Computed values

## 4H-SiC crystal grown in hydrogen (10^−1 bar, 1550 °C, anion share 1) with Al incorporated at 10^18.85 cm⁻³
VASP (PBEsol with hybrid band edges) results
remark: hydrogen from H2 or its compound with the anion, whichever gives it the lower chemical potential; in holes, at the solubility limit
log₁₀(doping limit/cm⁻³): 16.92

## tetragonal CaRu2As2 [I4/mmm]
r2SCAN+rVV10 results
computed electronic band gap: 0.00 eV